r2SCAN run on Ni5P2 (Ibam, orthorhombic) finished: imaginary part of the interband dielectric function at 0.5 eV = 50, imaginary part of the interband dielectric function at 0.75 eV = 39, imaginary part of the interband dielectric function at 1 eV = 41, imaginary part of the interband dielectric function at 1.25 eV = 34, imaginary part of the interband dielectric function at 1.5 eV = 27, imaginary part of the interband dielectric function at 2 eV = 19
r2SCAN run on Zr3Zn5 (Cmcm, orthorhombic) finished: imaginary part of the interband dielectric function at 3 eV = 11, imaginary part of the interband dielectric function at 5 eV = 8.6